DFT results

At the HSE06 hybrid DFT level, the Hf-Zr-Fe-In compound Hf₃Zr₃Fe₈In₂ (Cm) shows a density of states within about 0.4 eV of the Fermi level of 0.428 states/eV per atom and an energy of mixing from Hf3Fe4In and Zr3Fe4In in the R-3m structure of -7.477 meV/atom.
At the DFT-LDA level, the (11-20) surface of RbNbCl₆ (rubidium niobium chloride) (R-3) (film thickness 14.1 Å) shows an ionization potential of 7.62 eV.
According to r2SCAN+D3(BJ), barium at the rubidium position in RbKAuSb (rubidium potassium gold antimonide) (P2₁/m) (sublattice concentration 1/8) has a substitution energy of -0.07 eV.
At the HSE03 level, the (10-10) surface of La₃Bi₂Se (lanthanum bismuth selenide) (P-3m1) (film thickness 15.7 Å) shows a theoretical band gap of 0.00 eV.
According to r2SCAN meta-GGA, the Mg-La-Cu-Zn compound MgLa₂Cu₃Zn₄ (P-4m2) has a density of states within about 0.4 eV of the Fermi level of 0.688 states/eV per atom.
According to r2SCAN+rVV10, sulfur at the boron position in B2 Ge1 Mn5 (Fmmm) (sublattice concentration 1/8) (remark: doubtful: the cells may be in different spin or electronic states, so their differences needn't come from the stated change) has a spin polarisation near the Fermi level of 15.95 % and a net spin moment of the cell of 45.43 μB.
At the HSE06 hybrid DFT level, iodine at the chlorine position in Ca1 Cl1 O2 Y1 (C2/m) (sublattice concentration 1/6) shows a lattice constant a of 12.14 Å, a lattice constant b of 3.995 Å, a lattice constant c of 8.090 Å, a mean distance from the doped site to its nearest neighbour of 2.975 Å and a change in volume per atom of 2.445 %.
According to LDA+U, lithium at the titanium position in rutile titanium(IV) oxide (P4₂/mnm) (sublattice concentration 1/16) (remark: doubtful: the moment doesn't fit the electron count, so bands are partly filled on this k-mesh) has a net spin moment of the cell of 0.612 μB and a largest spin moment on one atom of 0.054 μB.